* ordered Hf₀.₂₅Zr₀.₂₅Ti₀.₅N (110) surface (P4mm), slab thickness = 4.4 Å: LDA work function 2.46 eV
* HfTa₄VC₄ (R3̄m), neutral vanadium on the Hf site, periodic cell with 40 atoms: r2SCAN mean outward shift of the defect site's first shell of neighbours -0.058 Å, largest shift of a host atom 0.060 Å
* Ag6Te2Se6BrCl (R3m): HSE06 formation energy -0.25 eV per atom
* UCu₂Ge₂ (I4/mmm): PBEsol volume 16.2 Å³ per atom
* Hf₅Ta₂C₇ (P1̄), neutral C-site vacancy (next to 5 Hf and 1 Ta), periodic cell with 28 atoms: r2SCAN density of states within about 0.4 eV of the Fermi level 0.211 states/eV per atom
* L12 VRh₃: LDA (remark: doubtful: it includes the strain energy of another functional's geometry) formation energy -0.38 eV per atom
* Ti₂Se (001) surface (C2/m), slab thickness = 9.1 Å: r2SCAN surface energy 0.67 J/m²
* Co3Cu2Al2 (R3m): MACE-MPA-0 (machine-learned potential) bulk modulus 142 GPa